Simulation summary

FrMgBr3 (space group P63/mmc) by r²SCAN+rVV10 -> occupation n_4p per Br atom 5.7, centre of gravity of the occupied Br 4p states with respect to the top of the valence band -1.29 eV
Pt12CuSn3 (space group P4/mmm) by r2SCAN -> occupation n_5p per Sn atom 2.5, EF-referenced center of mass of the occupied Sn 5p partial DOS -5.26 eV
Cr2Co5Ir (space group Amm2) by r2SCAN -> occupation n_3d per Cr atom 5.0, EF-referenced center of mass of the occupied Cr 3d partial DOS -2.70 eV, occupation n_3d per Co atom 7.8, EF-referenced center of mass of the occupied Co 3d partial DOS -2.73 eV, occupation n_5d per Ir atom 8.0, EF-referenced center of mass of the occupied Ir 5d partial DOS -4.05 eV
Sc9Sn3N2 (space group P-3m1) by r2SCAN -> occupation n_2p per N atom 4.2, EF-referenced center of mass of the occupied N 2p partial DOS -4.71 eV
CsCl-type MnRh by r2SCAN -> occupation n_3d per Mn atom 5.5, EF-referenced center of mass of the occupied Mn 3d partial DOS -2.84 eV, occupation n_4d per Rh atom 8.5, EF-referenced center of mass of the occupied Rh 4d partial DOS -2.61 eV
La2IrAgZn (space group P21/m) by r2SCAN -> occupation n_4d per Ag atom 9.8, EF-referenced center of mass of the occupied Ag 4d partial DOS -5.16 eV, occupation n_3d per Zn atom 10, EF-referenced center of mass of the occupied Zn 3d partial DOS -7.36 eV
LaYCo (space group Cm) by r2SCAN -> occupation n_3d per Co atom 7.8, EF-referenced center of mass of the occupied Co 3d partial DOS -1.84 eV
CoBO3 (space group R-3c) by r²SCAN+U -> occupation n_3d per Co atom 7.1, centre of gravity of the occupied Co 3d states with respect to the top of the valence band -2.61 eV, occupation n_2p per B atom 1.0, centre of gravity of the occupied B 2p states with respect to the top of the valence band -5.59 eV, occupation n_2p per O atom 4.9, centre of gravity of the occupied O 2p states with respect to the top of the valence band -4.06 eV